Computed values

When intermetallic Mg4MnCdTl (P-1, no. 2) is calculated with PBE, the largest on-site spin moment is 3.770 μB.
We ran LDA on ordered Ge1.5Si0.5C (P63/mmc, no. 194) (remark: doubtful: it includes the strain energy of another functional's geometry) and found that its E_form is 0.9 eV per atom.